| Crystal | Case | Functional | Remark | Mean number of B neighbours of B | Average CN of N around B | Average CN of W around B | Average CN of B around N | Average CN of W around N | Average CN of B around W |
|---|---|---|---|---|---|---|---|---|---|
| W64B20N16 (amorphous) | non-spin-polarized DFT, bonding tolerance of 0.45 Å on the covalent radii sum | r²SCAN | a learned potential made the glass | 0.67 | 0.02 | 7.14 | 0.02 | 5.00 | 2.24 |